Computed values

Hf2Pb (I4/mcm) / LDA / electronic density of states near the Fermi level (within about 0.2 eV): 0.407 states/eV per atom
AgInZr (P6_3/mmc) / LAK / electronic density of states near the Fermi level (within about 0.2 eV): 0.796 states/eV per atom
STi (P-6m2) / GFN1-xTB (tight binding) / electronic density of states near the Fermi level (within about 0.2 eV): 2.121 states/eV per atom / mean magnitude of the group velocity on the Fermi surface: 0.600 10⁵ m/s
MoNbS2Se2 (P-6m2) / HSE06+D3(BJ) / electronic density of states near the Fermi level (within about 0.2 eV): 0.385 states/eV per atom